Simulation summary

According to DFT-HSE06, Zr on Si's site in alpha-quartz SiO2 (P3221) (charge -1, spin 1/2, about C2 symmetry, nucleus: O with 2 Si at 1.61 to 1.63 Å, 3.42 Å from the atom with the most spin, mean of 2 alike) (remark: a lower, rearranged state exists) has a net p-electron spin within the atom's projector augmented-wave sphere of 0.001 electrons.